Calculated properties

When the reaction O-SnMe(NMe2)2* + O3 → O-Sn(NMe2)2(OOOMe)* (oxidant's insertion; following O-H* + SnMe(NMe2)3 → O-SnMe(NMe2)2* + HNMe2; the grafted Sn is bonded to one O of the surface) on α-cristobalite SiO2(101) terminated by 4.9 non-geminal single silanol groups per nm² (surface supercell of 1.63 nm²) is calculated with r²SCAN+rVV10, the new Sn-O bond length in the product is 2.03 angstrom and the new C-O bond length in the product is 1.43 angstrom.
When the transition state for the gas-phase ligand-exchange reaction SnCl2 + BBr3 → SnBrCl + BBr2Cl (step 2 of the 2-step path with 2S+1 = 1) is calculated with ωB97X-D3(BJ), the imaginary frequency magnitude is 138 cm⁻¹ and the Hirshfeld partial charge summed over the first reactant's atoms is 0.14 e.
We ran ωB97X-D3(BJ) on the gas-phase addition MoO2Cl2 + HBr → MoO(OH)BrCl2 and found that its atomic charge of Mo in the first reactant from Hirshfeld population analysis is 0.89 e, its d(H–Br) of the reacting bond in the second reactant is 1.42 angstrom and its Mayer bond index for the H-Br bond that reacts in the second reactant is 0.99.
When a Ga atom (neighbours O at 1.86, 1.88 and 1.92 Å; H at 1.54 Å; nearest metal Ga at 3.16 Å; 1.54 Å from the defect) at an O vacancy holding one H (charge -1; as H on metal; the missing O was bonded to 1 In and 2 Ga; nearest metals Ga at 1.7 Å, In at 1.9 Å, Ga at 2.1 Å, Ga at 3.1 Å and Ga at 3.6 Å) in a-In-Ga-O (cation ratio In:Ga = 1:5) is calculated with LAK on r²SCAN geometries (remark: such values missed their lab check; a learned potential made the glass; metals trap two of the electrons, and in HSE06 such forms are almost never as stable as charge +1), the ⁷¹Ga quadrupolar coupling constant C_Q is -23.2 MHz and the asymmetry parameter η of the electric field gradient tensor is 0.52.
We ran r²SCAN molecular dynamics on the recoil ejection of Pt from the surface of uncovered Pt(111) substrate (surface-normal outward recoil of the topmost Pt (9 Pt-Pt bonds to the surface), lateral cell 0.80 nm², 0 K) (remark: not checked against measurements; r2SCAN probably overstates the slab's magnetism) and found that its outward kinetic energy of the emitted platinum atom far from the surface, estimated for a recoil of 7.781 eV is 0.30 eV and its outward kinetic energy of the emitted platinum atom far from the surface, estimated for a recoil of 10.18 eV is 2.80 eV.
When the etch step (*O)Si(OH)3 + H2O(g) → *OH + Si(OH)4(g) (H2O breaking the last Si-O back bond, with a neighbouring group of the surface as the proton's relay; once the site has reacted with 2 H2O) on amorphous Si2N2O with 1.7 NH2, 3.4 OH and 3.4 NH per nm² (at the Si that starts bonded to O at 1.62, O at 1.62, O at 1.63 and O at 1.63 Å, whose 1.62 Å bond breaks, 1.18 nm² cell) is calculated with r²SCAN+rVV10 (remark: its edge-sharing tetrahedra may be unusually reactive; one patch of a glass that a learned potential made; one site of one small amorphous model; the surface is metastable, as it has a lower form), the newly formed N–H bond distance in the product state is 1.01 angstrom and the newly formed O–H bond distance in the product state is 0.96 angstrom.
When Ge in place of one Co atom 1.9 Å below the Co/Si-terminated CoSi2(110) surface is calculated with rev-vdW-DF2 (remark: this method missed its lab check on pure metals; metastable, as a structure with a displaced host atom lies lower), the E_f(Ge_Co) vs. solid Ge and FM bulk Co is 2.25 eV and the E_segr from a like site at 3.8 Å depth to this site (negative if exothermic) is -0.22 eV.
When the reaction Zn-O + HBr → Zn-Br + H-O of one molecule with one Zn-O bond in amorphous-phase InGaZnO4 (one reaction site selected for a low transition state, bond length 2.05 Å, 4 O on the attacked Zn, 2 Ga and 2 Zn on the leaving O, angles to that bond at O of 99°, 113° and 126°) is calculated with PBE0-D3(BJ) on r²SCAN+rVV10 geometries (remark: a learned potential made the glass; the molecule falls apart with no barrier), the theoretical product-state energy gap of the cell at the Gamma point is 3.10 eV.